Computed values

When Cr on Ga's site in Ga7AlO12 (space group P-1) (site 2i at 0.09 0.09 0.7) is calculated with r2SCAN with HSE06 band edges, the zero phonon line (electron capture at charge +2) is 3.02 eV, the relaxation energy (electron capture at charge +2) is 0.99 eV, the mean phonon energy (electron capture at charge +2) is 87 meV, the lower bound on the Huang Rhys factor (electron capture at charge +2) is 11.5, the classical barrier to nonradiative capture (electron capture at charge +2) is 1.03 eV and the emission peak if radiative (electron capture at charge +2) is 2.03 eV.